First-principles data

Task: estimate the MACE-MPA-0 (machine-learned potential) result for intermetallic BaIr2Ru (R3m) (same cell size and shape as BaIr2Ni) (remark: without LO-TO splitting).
Answer: highest Γ-point phonon frequency 161 cm⁻¹

Task: estimate the PET-OMAD-S (machine-learned potential) result for ordered In2S2.5Te0.5 (C2/m) (remark: without LO-TO splitting).
Answer: highest Γ-point phonon frequency 329 cm⁻¹

Q: What does HISS give for ZnPt2In (Pmm2) (on the lattice of MgPt2In) (remark: without LO-TO splitting)?
A: The highest Γ-point phonon frequency is 175 cm⁻¹.

Task: estimate the HISS result for CaInSiH (P3m1) (remark: without LO-TO splitting).
Answer: highest Γ-point phonon frequency 1196 cm⁻¹

Task: estimate the rVV10 result for SSe3SnW (Pmn2_1) (remark: without LO-TO splitting).
Answer: highest Γ-point phonon frequency 327 cm⁻¹

Task: estimate the DFT (r2SCAN) result for rubidium yttrium bromide (Rb3YBr6) (R-3) (same cell size and shape as Rb3ScBr6) (remark: without LO-TO splitting).
Answer: highest Γ-point phonon frequency 198 cm⁻¹

Task: estimate the DFT (PBEsol) result for NbRu7 (Cmm2) (remark: without LO-TO splitting).
Answer: highest Γ-point phonon frequency 254 cm⁻¹

Task: estimate the hybrid DFT (HSE06) result for tin titanium oxide (SnTi2O) (Cmmm) (remark: without LO-TO splitting).
Answer: highest Γ-point phonon frequency 523 cm⁻¹

Task: estimate the rVV10 result for ordered InSe0.25S0.75 (Cm) (under biaxial strain of +1% in the (100) plane, other dimensions fixed) (remark: without LO-TO splitting).
Answer: highest Γ-point phonon frequency 278 cm⁻¹

Q: What does DFT (PBEsol) give for Pb7S2Se3Te2 (R3m) (remark: without LO-TO splitting)?
A: The highest Γ-point phonon frequency is 225 cm⁻¹.

Q: What does DFT (PBEsol) give for intermetallic TiNbAl4 (F-43m) (remark: without LO-TO splitting)?
A: The highest Γ-point phonon frequency is 567 cm⁻¹.

Task: estimate the PET-OMAD-S (machine-learned potential) result for intermetallic Au3InSnBi (R3) ([11-20]–[1-100] shear strain: +3.6%) (remark: without LO-TO splitting).
Answer: highest Γ-point phonon frequency 154 cm⁻¹

Q: What does PET-OMat-S (machine-learned potential) give for FeAl (iron monoaluminide) (Imma) (under biaxial strain of +3% in the (001) plane, other dimensions fixed) (remark: without LO-TO splitting)?
A: The highest Γ-point phonon frequency is 348 cm⁻¹.

Task: estimate the PET-OMat-S (machine-learned potential) result for calcium platinum phosphide (Ca2PtP) (Amm2) (remark: without LO-TO splitting).
Answer: highest Γ-point phonon frequency 287 cm⁻¹

Task: estimate the PET-OMat-S (machine-learned potential) result for D03 Fe3Ga (Fm-3m) (under 2 GPa pressure) (remark: without LO-TO splitting).
Answer: highest Γ-point phonon frequency 275 cm⁻¹

Q: What does MACE-MPA-0 (machine-learned potential) give for barium copper palladium germanide (Ba2CuPdGe6) (Amm2) (remark: without LO-TO splitting)?
A: The highest Γ-point phonon frequency is 182 cm⁻¹.

Q: What does DFT (PBEsol) give for SrSiO3 (strontium metasilicate) (R-3) (remark: without LO-TO splitting)?
A: The highest Γ-point phonon frequency is 768 cm⁻¹.

Task: estimate the DFT (PBEsol) result for Al4As3GaSb2 (R3m) (remark: without LO-TO splitting).
Answer: highest Γ-point phonon frequency 368 cm⁻¹

Q: What does DFT (PBEsol) give for strontium nickel copper silicide (SrNiCuSi) (R3m) (remark: without LO-TO splitting)?
A: The highest Γ-point phonon frequency is 355 cm⁻¹.

Task: estimate the GAM result for copper cadmium indium selenide (Cu2CdIn2Se5) (Cm) (remark: without LO-TO splitting).
Answer: highest Γ-point phonon frequency 197 cm⁻¹

Q: What does DFT (PBEsol) give for intermetallic SrZrNi2 (P4/mmm) (remark: without LO-TO splitting)?
A: The highest Γ-point phonon frequency is 204 cm⁻¹.

Q: What does hybrid DFT (HSE06) give for Sn2GeSi9 (P3m1) (remark: without LO-TO splitting)?
A: The highest Γ-point phonon frequency is 491 cm⁻¹.

Q: What does DFT (PBEsol) give for YSc2InN4 (P4/mmm) (+2% biaxial strain in the (001) plane, other dimensions held) (remark: without LO-TO splitting)?
A: The highest Γ-point phonon frequency is 517 cm⁻¹.

Q: What does PET-OMat-S (machine-learned potential) give for titanium molybdenum antimonide (Ti3Mo3Sb2) (R32) (remark: without LO-TO splitting)?
A: The highest Γ-point phonon frequency is 263 cm⁻¹.